DFT results

Task: estimate the HSE06 result for a neutral sulfur vacancy (site 3 of 4) in Cd<sub>6</sub>S<sub>7</sub>Zn (space group I-4m2) (28-atom cell).
Answer: calculated largest eigenvalue gap in the neighborhood of the Fermi level 1.673 eV and calculated gap between the highest occupied and lowest unoccupied levels 1.673 eV

Task: estimate the r2SCAN+rVV10 result for Ti substituting for Mo (site 2 of 2) in Zn3Mo2O9 (space group P21/m) (1 in 4).
Answer: calculated largest eigenvalue gap in the neighborhood of the Fermi level 2.856 eV and calculated gap between the highest occupied and lowest unoccupied levels 0.000 eV

Task: estimate the HSE06 result for arsenic at the tellurium position in HgSTeZn (space group P6<sub>3</sub>mc) (1 in 8).
Answer: calculated largest eigenvalue gap in the neighborhood of the Fermi level 0.506 eV and calculated gap between the highest occupied and lowest unoccupied levels 0.000 eV

Q: What does revPBE0 give for trirutile O<sub>6</sub>Ta<sub>2</sub>V (remark: not the ground state)?
A: The calculated largest eigenvalue gap in the neighborhood of the Fermi level is 2.321 eV, the calculated gap between the highest occupied and lowest unoccupied levels is 2.321 eV and the highest spin magnetic moment among all atomic sites is 2.377 Bohr magnetons.